We ran GGA-PBE on the (110) surface of LiPd2Sb (Fm-3m) (4.5 Å film) and found that its mean nearest-neighbor separation is 2.664 Å, its vertical distance between the film's topmost and bottommost nuclei is 2.780 Å and its shortest interatomic distance is 2.655 Å.